At the DFT (r2SCAN) level, an O atom (neighbours Zn at 1.91 Å (which has 3 O), Ga at 2.00 Å (5 O), In at 2.20 Å (7 O), In at 2.55 Å (5 O); 2.71 Å from the defect) at an O vacancy with one H 2.5 Å away (charge -1; as H on metal; the missing O was bonded to 3 In; the metals nearest to the vacant site are In at 1.9 Å, In at 2.2 Å, In at 2.4 Å, In at 2.5 Å and Ga at 3.6 Å) in amorphous In-Ga-Zn oxide (In:Ga:Zn = 5:1:6) (remark: not checked against measurements; a learned potential made the glass; it may ionize in a larger cell; metals trap two of the electrons, and in HSE06 such forms are almost never as stable as charge +1; includes a lasting rearrangement of the glass; without the cell's charged background, about 0.2 eV higher per unit of positive charge; with the core hole its sign may differ) shows an initial-state O 1s core-level shift (CLS) from the mean O binding energy in the defect-free film of 0.19 eV and a change in the atom's initial-state O 1s binding energy on introducing the defect of 0.31 eV.
According to DFT (r2SCAN), an O atom (bonded to 3 In; 2.99 Å from the defect) at interstitial H (charge -1; as H on metal; nearest metals In at 1.8 Å, In at 2.3 Å, In at 2.4 Å, In at 3.6 Å and In at 3.7 Å) in a-InZnO (In:Zn = 5:1) (remark: not checked against measurements; a learned potential made the glass; usually not the lowest form at this charge; includes a lasting rearrangement of the glass; without the cell's charged background, about 0.2 eV higher per unit of positive charge; with the core hole its sign may differ) has an initial-state O 1s core-level shift (CLS) from the mean O binding energy in the defect-free film of 0.03 eV and a change in the atom's initial-state O 1s binding energy on introducing the defect of 0.14 eV.
According to DFT (r2SCAN), an O atom (bonded to 1 In, 1 Ga and 2 Zn; 2.68 Å from the defect) at an O vacancy with one H 2.1 Å away (charge -1; as H on metal; the missing O was bonded to 1 Ga and 2 Zn; the metals nearest to the vacant site are Zn at 1.4 Å, Ga at 1.6 Å, Zn at 2.8 Å, Zn at 3.4 Å and Zn at 3.6 Å) in InGaZnO4 (amorphous) (remark: not checked against measurements; a learned potential made the glass; metals trap two of the electrons, and in HSE06 such forms are almost never as stable as charge +1; without the cell's charged background, about 0.2 eV higher per unit of positive charge; with the core hole its sign may differ) has an initial-state O 1s core-level shift (CLS) from the mean O binding energy in the defect-free film of -0.27 eV and a change in the atom's initial-state O 1s binding energy on introducing the defect of -0.46 eV.
According to DFT (r2SCAN), an O atom (neighbours Ga at 1.88 Å (which has 4 O), Ga at 1.91 Å (4 O), Ga at 1.91 Å (4 O); 2.65 Å from the defect) at interstitial H (charge -1; as H on metal; nearest metals Zn at 1.7 Å, Zn at 1.7 Å, Ga at 2.5 Å, Ga at 3.1 Å and Ga at 3.3 Å) in amorphous Ga-Zn oxide (Ga:Zn = 2:1) (remark: not checked against measurements; a learned potential made the glass; usually not the lowest form at this charge; includes a lasting rearrangement of the glass; without the cell's charged background, about 0.2 eV higher per unit of positive charge; with the core hole its sign may differ) has an initial-state O 1s core-level shift (CLS) from the mean O binding energy in the defect-free film of 0.62 eV and a change in the atom's initial-state O 1s binding energy on introducing the defect of 0.57 eV.
At the DFT (r2SCAN) level, an O atom (bonded to 3 Ga; 3.21 Å from the defect) at interstitial H (charge -1; as a hydroxyl; nearest metals Ga at 2.3 Å, Ga at 2.3 Å, Zn at 3.0 Å, Ga at 3.0 Å and Ga at 3.1 Å) in a-GaZnO (Ga:Zn = 5:1) (remark: not checked against measurements; a learned potential made the glass; the structure isn't a minimum in HSE06; metals trap two of the electrons; without the cell's charged background, about 0.2 eV higher per unit of positive charge; with the core hole its sign may differ) shows an initial-state O 1s core-level shift (CLS) from the mean O binding energy in the defect-free film of -0.16 eV and a change in the atom's initial-state O 1s binding energy on introducing the defect of -0.09 eV.
According to DFT (r2SCAN), an O atom (of a hydroxyl; neighbours In at 2.20 Å (which has 6 O), In at 2.21 Å (6 O), In at 2.38 Å (5 O); H at 0.967 Å; 0.97 Å from the defect) at interstitial H (charge +1; as a hydroxyl; nearest metals In at 2.6 Å, In at 2.7 Å, In at 2.7 Å, In at 3.0 Å and In at 3.1 Å) in amorphous In-Ga-Zn oxide (In:Ga:Zn = 4:1:1) (remark: not checked against measurements; a learned potential made the glass; without the cell's charged background, about 0.2 eV higher per unit of positive charge; with the core hole its sign may differ) has an initial-state O 1s core-level shift (CLS) from the mean O binding energy in the defect-free film of 1.50 eV and a change in the atom's initial-state O 1s binding energy on introducing the defect of 2.02 eV.
According to DFT (r2SCAN), an O atom (neighbours Ga at 1.79 Å (which has 4 O), Zn at 1.92 Å (4 O), Zn at 2.05 Å (5 O); 2.67 Å from the defect) at interstitial H (charge -1; as H on metal; nearest metals Ga at 1.6 Å, Zn at 1.7 Å, Zn at 2.7 Å, Ga at 2.7 Å and Ga at 3.2 Å) in amorphous Ga-Zn oxide (Ga:Zn = 1:1) (remark: not checked against measurements; a learned potential made the glass; usually not the lowest form at this charge; includes a lasting rearrangement of the glass; without the cell's charged background, about 0.2 eV higher per unit of positive charge; with the core hole its sign may differ) has an initial-state O 1s core-level shift (CLS) from the mean O binding energy in the defect-free film of -0.72 eV and a change in the atom's initial-state O 1s binding energy on introducing the defect of -1.35 eV.
According to DFT (r2SCAN), an O atom (bonded to 1 In, 1 Ga and 2 Zn; 3.68 Å from the defect) at an O vacancy (charge 0; the missing O was bonded to 1 Ga and 2 Zn; nearest metals Ga at 1.5 Å, Zn at 1.7 Å, Zn at 2.2 Å, Zn at 3.1 Å and Zn at 3.2 Å) in In-Ga-Zn oxide (amorphous, 1:1:4 metal atomic ratio) (remark: not checked against measurements; a learned potential made the glass; with the core hole its sign may differ) has an initial-state O 1s core-level shift (CLS) from the mean O binding energy in the defect-free film of -0.04 eV and a change in the atom's initial-state O 1s binding energy on introducing the defect of 0.05 eV.
At the DFT (r2SCAN) level, an O atom (bonded to 4 In; 2.98 Å from the defect) at an O vacancy (charge 0; the missing O was bonded to 4 In; nearest metals In at 1.7 Å, In at 2.4 Å, In at 2.5 Å, In at 2.8 Å and Zn at 3.7 Å) in a-InZnO (In:Zn = 2:1) (remark: not checked against measurements; a learned potential made the glass; includes a lasting rearrangement of the glass; with the core hole its sign may differ) shows an initial-state O 1s core-level shift (CLS) from the mean O binding energy in the defect-free film of 0.44 eV and a change in the atom's initial-state O 1s binding energy on introducing the defect of 0.33 eV.
At the DFT (r2SCAN) level, an O atom (bonded to 2 In and 1 Ga; 3.61 Å from the defect) at interstitial H (charge -1; as H on metal; nearest metals In at 1.8 Å, Ga at 1.9 Å, Ga at 2.3 Å, In at 2.6 Å and Ga at 3.7 Å) in amorphous In-Ga-Zn oxide (In:Ga:Zn = 3:2:1) (remark: not checked against measurements; a learned potential made the glass; usually not the lowest form at this charge; includes a lasting rearrangement of the glass; without the cell's charged background, about 0.2 eV higher per unit of positive charge; with the core hole its sign may differ) shows an initial-state O 1s core-level shift (CLS) from the mean O binding energy in the defect-free film of -0.16 eV and a change in the atom's initial-state O 1s binding energy on introducing the defect of 0.04 eV.
According to DFT (r2SCAN), an O atom (bonded to 3 In and 1 Zn; 3.48 Å from the defect) at interstitial H (charge +1; as a hydroxyl; nearest metals Zn at 2.4 Å, Zn at 2.5 Å, In at 2.6 Å, In at 2.9 Å and Zn at 2.9 Å) in a-InZnO (In:Zn = 1:3) (remark: not checked against measurements; a learned potential made the glass; includes a lasting rearrangement of the glass; without the cell's charged background, about 0.2 eV higher per unit of positive charge; with the core hole its sign may differ) has an initial-state O 1s core-level shift (CLS) from the mean O binding energy in the defect-free film of 0.06 eV and a change in the atom's initial-state O 1s binding energy on introducing the defect of 0.00 eV.
At the DFT (r2SCAN) level, an O atom (bonded to 1 Ga and 2 Zn; 2.82 Å from the defect) at interstitial H (charge -1; as H on metal; nearest metals Zn at 1.6 Å, Zn at 1.9 Å, Ga at 2.5 Å, Zn at 2.6 Å and Ga at 3.0 Å) in amorphous In-Ga-Zn oxide (In:Ga:Zn = 1:1:2) (remark: not checked against measurements; a learned potential made the glass; usually not the lowest form at this charge; without the cell's charged background, about 0.2 eV higher per unit of positive charge; with the core hole its sign may differ) shows an initial-state O 1s core-level shift (CLS) from the mean O binding energy in the defect-free film of -0.55 eV and a change in the atom's initial-state O 1s binding energy on introducing the defect of -0.20 eV.
According to DFT (r2SCAN), an O atom (bonded to 3 In and 1 Ga; 3.56 Å from the defect) at two interstitial H from a split H2 (charge 0; as one H on metal and a hydroxyl; the metals nearest to either H are In at 1.8 Å, Ga at 2.6 Å, In at 2.7 Å, In at 2.7 Å and In at 2.8 Å) in a-InGaO (In:Ga = 2:1) (remark: not checked against measurements; a learned potential made the glass; with the core hole its sign may differ) has an initial-state O 1s core-level shift (CLS) from the mean O binding energy in the defect-free film of 0.12 eV and a change in the atom's initial-state O 1s binding energy on introducing the defect of -0.06 eV.
According to DFT (r2SCAN), an O atom (bonded to 2 In and 2 Zn; 2.68 Å from the defect) at an O vacancy holding one H (charge -1; as H on metal; the missing O was bonded to 3 In and 1 Zn; nearest metals In at 2.1 Å, Zn at 2.3 Å, In at 2.4 Å, In at 2.4 Å and In at 3.1 Å) in In-Ga-Zn oxide (amorphous, 1:3:6 metal atomic ratio) (remark: not checked against measurements; a learned potential made the glass; it may ionize in a larger cell; metals trap two of the electrons, and in HSE06 such forms are almost never as stable as charge +1; without the cell's charged background, about 0.2 eV higher per unit of positive charge; with the core hole its sign may differ) has an initial-state O 1s core-level shift (CLS) from the mean O binding energy in the defect-free film of 0.28 eV and a change in the atom's initial-state O 1s binding energy on introducing the defect of 0.07 eV.
At the DFT (r2SCAN) level, an O atom (bonded to 3 In and 1 Zn; 3.69 Å from the defect) at an O vacancy with one H 3.6 Å away (charge -1; as H on metal; the missing O was bonded to 2 In and 1 Zn; the metals nearest to the vacant site are In at 1.6 Å, In at 2.1 Å, In at 2.2 Å, Zn at 2.6 Å and Zn at 3.1 Å) in amorphous In-Ga-Zn oxide (In:Ga:Zn = 3:1:1) (remark: not checked against measurements; a learned potential made the glass; it may ionize in a larger cell; metals trap two of the electrons, and in HSE06 such forms are almost never as stable as charge +1; without the cell's charged background, about 0.2 eV higher per unit of positive charge; with the core hole its sign may differ) shows an initial-state O 1s core-level shift (CLS) from the mean O binding energy in the defect-free film of -0.28 eV and a change in the atom's initial-state O 1s binding energy on introducing the defect of 0.14 eV.
At the DFT (r2SCAN) level, an O atom (bonded to 1 In and 2 Ga; 2.73 Å from the defect) at interstitial H (charge +1; as a hydroxyl; nearest metals Ga at 2.5 Å, In at 2.6 Å, Ga at 2.7 Å, In at 2.9 Å and Ga at 2.9 Å) in amorphous In-Ga-Zn oxide (In:Ga:Zn = 2:3:1) (remark: not checked against measurements; a learned potential made the glass; without the cell's charged background, about 0.2 eV higher per unit of positive charge; with the core hole its sign may differ) shows an initial-state O 1s core-level shift (CLS) from the mean O binding energy in the defect-free film of 0.03 eV and a change in the atom's initial-state O 1s binding energy on introducing the defect of -0.10 eV.
According to DFT (r2SCAN), an O atom (neighbours Ga at 1.86 Å (which has 4 O), Ga at 1.89 Å (3 O), Zn at 1.91 Å (3 O); 2.85 Å from the defect) at an O vacancy with one H 3.8 Å away (charge -1; as H on metal; the missing O was bonded to 2 Ga and 1 Zn; the metals nearest to the vacant site are Zn at 1.7 Å, Ga at 1.8 Å, Zn at 2.1 Å, Zn at 2.4 Å and Zn at 2.8 Å) in amorphous Ga-Zn oxide (Ga:Zn = 1:2) (remark: not checked against measurements; a learned potential made the glass; metals trap two of the electrons, and in HSE06 such forms are almost never as stable as charge +1; without the cell's charged background, about 0.2 eV higher per unit of positive charge; with the core hole its sign may differ) has an initial-state O 1s core-level shift (CLS) from the mean O binding energy in the defect-free film of 0.12 eV and a change in the atom's initial-state O 1s binding energy on introducing the defect of -0.41 eV.
According to DFT (r2SCAN), an O atom (bonded to 4 In; 2.60 Å from the defect) at interstitial H (charge +1; as a hydroxyl; nearest metals In at 2.5 Å, In at 2.5 Å, Ga at 2.5 Å, Ga at 2.5 Å and In at 2.9 Å) in In-Ga-Zn oxide (amorphous, 2:1:1 metal atomic ratio) (remark: not checked against measurements; a learned potential made the glass; without the cell's charged background, about 0.2 eV higher per unit of positive charge; with the core hole its sign may differ) has an initial-state O 1s core-level shift (CLS) from the mean O binding energy in the defect-free film of 0.00 eV and a change in the atom's initial-state O 1s binding energy on introducing the defect of 0.01 eV.
At the DFT (r2SCAN) level, an O atom (bonded to 1 Ga and 3 Zn; 3.27 Å from the defect) at an O vacancy (charge 0; the missing O was bonded to 1 Ga and 3 Zn; nearest metals Zn at 1.4 Å, Zn at 1.8 Å, Zn at 1.9 Å, Ga at 3.0 Å and Zn at 3.4 Å) in a-GaZnO (Ga:Zn = 1:5) (remark: not checked against measurements; a learned potential made the glass; includes a lasting rearrangement of the glass; with the core hole its sign may differ) shows an initial-state O 1s core-level shift (CLS) from the mean O binding energy in the defect-free film of 0.40 eV and a change in the atom's initial-state O 1s binding energy on introducing the defect of -0.22 eV.
According to DFT (r2SCAN), an O atom (bonded to 3 In and 1 Ga; 3.93 Å from the defect) at interstitial H (charge +1; as a hydroxyl; nearest metals Ga at 2.5 Å, In at 2.5 Å, In at 2.6 Å, In at 2.6 Å and In at 3.1 Å) in a-InGaO (In:Ga = 3:1) (remark: not checked against measurements; a learned potential made the glass; without the cell's charged background, about 0.2 eV higher per unit of positive charge; with the core hole its sign may differ) has an initial-state O 1s core-level shift (CLS) from the mean O binding energy in the defect-free film of 0.13 eV and a change in the atom's initial-state O 1s binding energy on introducing the defect of 0.05 eV.
According to DFT (r2SCAN), an O atom (bonded to 2 In and 2 Ga; 2.63 Å from the defect) at an O vacancy holding two H (charge +2; as one H on metal and a hydroxyl; the missing O was bonded to 3 Ga; nearest metals Ga at 1.8 Å, Ga at 2.3 Å, Ga at 2.7 Å, Ga at 3.0 Å and Ga at 3.0 Å) in a-InGaO (In:Ga = 1:2) (remark: not checked against measurements; a learned potential made the glass; without the cell's charged background, about 0.2 eV higher per unit of positive charge; with the core hole its sign may differ) has an initial-state O 1s core-level shift (CLS) from the mean O binding energy in the defect-free film of 0.19 eV and a change in the atom's initial-state O 1s binding energy on introducing the defect of 0.16 eV.
At the DFT (r2SCAN) level, an O atom (bonded to 1 In and 3 Zn; 3.62 Å from the defect) at interstitial H (charge -1; as a hydroxyl; nearest metals Zn at 2.4 Å, Zn at 2.6 Å, Zn at 2.7 Å, Zn at 2.9 Å and Zn at 3.0 Å) in amorphous In-Zn oxide (In:Zn = 1:5) (remark: not checked against measurements; a learned potential made the glass; it may ionize in a larger cell; metals trap two of the electrons, and in HSE06 such forms are almost never as stable as charge +1; without the cell's charged background, about 0.2 eV higher per unit of positive charge; with the core hole its sign may differ) shows an initial-state O 1s core-level shift (CLS) from the mean O binding energy in the defect-free film of -0.36 eV and a change in the atom's initial-state O 1s binding energy on introducing the defect of -0.36 eV.
According to DFT (r2SCAN), an O atom (bonded to 1 Ga and 2 Zn; to 1 In, 1 Ga and 2 Zn without the defect; 3.09 Å from the defect) at an O vacancy holding two H (charge +2; as one H on metal and a hydroxyl; the missing O was bonded to 3 In and 1 Zn; nearest metals Zn at 1.9 Å, In at 2.1 Å, In at 2.2 Å, Ga at 3.7 Å and In at 3.8 Å) in In-Ga-Zn oxide (amorphous, 2:1:2 metal atomic ratio) (remark: not checked against measurements; a learned potential made the glass; without the cell's charged background, about 0.2 eV higher per unit of positive charge; with the core hole its sign may differ) has an initial-state O 1s core-level shift (CLS) from the mean O binding energy in the defect-free film of 0.32 eV and a change in the atom's initial-state O 1s binding energy on introducing the defect of -0.10 eV.
According to DFT (r2SCAN), an O atom (of a hydroxyl; neighbours Ga at 1.89 Å (which has 5 O), In at 2.27 Å (5 O); H at 0.973 Å; 0.97 Å from the defect) at interstitial H (charge -1; as a hydroxyl; nearest metals Ga at 2.4 Å, Ga at 2.5 Å, In at 2.6 Å, In at 2.7 Å and Zn at 3.2 Å) in amorphous In-Ga-Zn oxide (In:Ga:Zn = 3:1:2) (remark: not checked against measurements; a learned potential made the glass; it may ionize in a larger cell; metals trap two of the electrons, and in HSE06 such forms are almost never as stable as charge +1; without the cell's charged background, about 0.2 eV higher per unit of positive charge; with the core hole its sign may differ) has an initial-state O 1s core-level shift (CLS) from the mean O binding energy in the defect-free film of 0.64 eV and a change in the atom's initial-state O 1s binding energy on introducing the defect of 0.48 eV.